Computed values

LDA (VWN) predicts that Ba2AgPd3Al4 (P-4m2) has a density of states within about 0.2 eV of the Fermi level of 0.608 states/eV per atom.
r2SCAN+D3(BJ) gives Sr4Se3 (R-3m) a density of states within about 0.2 eV of the Fermi level of 0.196 states/eV per atom.
r2SCAN gives KAcFeH6 (P3m1) a shear modulus (Hill average) of 26.03 GPa, a Young's modulus (Hill average) of 63.88 GPa, an elastic constant C11 of 122.5 GPa, an elastic constant C12 of 33.68 GPa and an elastic constant C13 of 11.12 GPa.
PET-OMat-S (machine-learned potential) predicts that Nb3InC (Cmcm) has a volume of 16.5 Å³/atom.
v2-sregTM gives ZrIrGa5 (P4/mmm) (+2% biaxial strain parallel to (001), zero out-of-plane strain) a density of states within about 0.2 eV of the Fermi level of 0.403 states/eV per atom.
r2SCAN+SOC predicts that Sc3PtAu2 (P4/mmm) has a density of states within about 0.2 eV of the Fermi level of 0.579 states/eV per atom.
PBEsol predicts that Pd2AgCu3 (Fddd) has a volume of 13.4 Å³/atom.
PET-OMat-S (machine-learned potential) predicts that Rb2PtBrCl2I (Amm2) (remark: without LO-TO splitting) has a highest zone-center phonon frequency of 301 cm-1.
r2SCANh predicts that InGaAl3Sb5 (Cm) ((001) biaxial strain, ε = +0.8%) has a theoretical band gap of 1.42 eV.
HSE06 gives TaRu3 (I4/mmm) a density of states within about 0.2 eV of the Fermi level of 0.734 states/eV per atom and a mean Fermi velocity of 5.907 10⁵ m/s.
MACE-MPA-0 (machine-learned potential) gives Ag4Ga5Al (P4/mmm) (remark: without LO-TO splitting) a highest zone-center phonon frequency of 188 cm-1.
mTASK gives Pb2HgSnTe4 (R3m) a theoretical band gap of 0.00 eV.